* orthorhombic HfZn4 (Imma): r2SCAN CIE L* 80, a* -3, CIELAB b* 5, CIELAB chroma C* 6
* cubic YScPtAu (F-43m): r2SCAN average Bader volume per Y atom 14.1 Å³, average Bader volume per Sc atom 11.3 Å³, average Bader volume per Pt atom 28.8 Å³, average Bader volume per Au atom 27.1 Å³